Calculated properties

As1 Na1 O9 W2 [P2$_{1}$2$_{1}$2$_{1}$], Mo substitutional on As (MoAs) by HSE06 hybrid DFT (remark: further charges may be stable) -> trap level E$_{t}$ − E$_{v}$ (+/0) 3.20 eV, trap depth E$_{c}$ − E$_{t}$ (+/0) 0.02 eV
Ag1 Ba3 S6 U1 [R$\bar{3}$c], (11$\bar{2}$0) facet, top layer 2 Ba, then 2 S by r2SCAN+rVV10 -> Δz of surface Ba (positive away from the slab center) -0.29 Å
rutile chromium dioxide, (110) facet, top layer O, then Cr$_{2}$O$_{2}$ by r2SCAN meta-GGA -> half the trace of the surface stress tensor (tensile positive) 1.6 N/m
β-lutetium pyrosilicate, Mg substitutional on Lu (MgLu) by r2SCAN with HSE06 band edges (remark: further charges may be stable) -> PL band width W(300 K) for electron capture by the 0 state 0.79 eV